Calculated properties

Compound & Symmetry & System & Theory & Remark & Result \\
\hline
reaction Ti(N(CH3)2)(NH2)(Cp)* → Ti(HN(CH3)2)Cp(NH)* on N/Ti-terminated TiN(100) & - & - & rev-vdW-DF2 & further bonds break past the saddle & transition-state N–H bond length for the bond being broken 1.37 Å; N···H distance in the TS geometry (bond making) 1.32 Å; imaginary frequency of the transition state (magnitude, rigid slab) 1409 1/cm; net charge on the adsorbate at the saddle point (Bader partitioning) -0.26 e; zero-point vibrational energy correction to the forward reaction barrier -0.14 eV \\
amorphous In-Ga-Zn-O (In:Ga:Zn = 2:1:1) & - & O atom (bonded to 2 In and 2 Zn at 1.94 to 2.25 Å), non-defective cell, melt-quench realization 6 & HSE06 on r2SCAN geometries & such values missed their lab check; a learned potential made the glass & ¹⁷O quadrupolar coupling constant C_Q 2.18 MHz \\
amorphous In-Ga-Zn-O (In:Ga:Zn = 5:1:6) & - & O atom (bonded to 2 In and 1 Zn; 2.61 Å from the defect) at interstitial H (charge +1; as a hydroxyl; nearest metals In at 2.5 Å, In at 2.7 Å, In at 2.7 Å, Zn at 2.8 Å and Zn at 3.0 Å) & DFT (r2SCAN) & such values missed their lab check; a learned potential made the glass & ¹⁷O quadrupolar coupling constant C_Q 4.27 MHz; EFG tensor asymmetry 0.45 \\
Ge & Fd$\bar{3}$m, #227 & struck Ge lattice atom, E$_{PKA}$ = 13.1 eV, one run, T = 0 K, 144 atoms, CN = 4 (Ge), initial velocity along [-1 -0.48 0.9], 16° off the PKA→bonded neighbor vector, impact parameter b = 0.7 Å to Ge 2.4 Å ahead & r2SCAN molecular dynamics & - & recoil atom kinetic energy after 6.87 fs 11.82 eV; recoil atom kinetic energy after 8.87 fs 10.81 eV; recoil atom kinetic energy after 13.22 fs 7.61 eV; recoil atom kinetic energy after 18.67 fs 3.39 eV; recoil atom kinetic energy after 28.16 fs 1.64 eV; recoil atom kinetic energy after 40.74 fs 1.60 eV \\
single N-for-O substitution in an amorphous InGaZnO$_4$ model obtained by cooling at 3 K ps⁻¹ & - & O site with d(O–Ga) = 1.85 Å and d(O–Zn) = 2.03, 2.07, 2.09 Å in the defect-free cell, ε$_F$ at CBM, μ = ½E(N$_2$) and ½E(O$_2$) & HISS & a learned potential made the glass; not checked against measurements, and a related check on crystals missed; a single hole may be bound too weakly; one site in one model; includes a lasting rearrangement of the glass & defect formation energy E^f[X^q] for q = 0 4.67 eV \\
the reaction CH3NC(CH3)(O)NCH3* → CH3NC(CH3)O* + CH3N* on Rh(111) & - & - & r2SCAN+rVV10//rev-vdW-DF2 & not checked against measurements; the slab's lower magnetic state isn't used & ΔE$_{rxn}$ (species adsorbed separately) -1.69 eV \\
bond cleavage in gaseous RuHF$_2$⁻ yielding RuHF⁻ and a neutral F atom & - & - & ωB97M-V//ωB97X-D3(BJ) & not checked against measurements & energy of dissociation at 0 K 4.86 eV \\
ligand-exchange reaction [VO$_2$(H$_2$O)$_4$]⁺ + C$_6$H$_6$O$_2$ → [VO(C$_6$H$_5$O$_2$)(OH)(H$_2$O)$_2$]⁺ + 2 H$_2$O in aqueous solution & - & ligand, in any protonation state: catecholate & LC-ωPBE-D3(BJ)/SMD//B3LYP-D4 with no outer waters & not checked against measurements, and ωB97M-V/SMD's mean absolute error on binding constants is 8.1 log units & logarithm of the equilibrium constant (log_10 K) at 25 °C 0.7 \\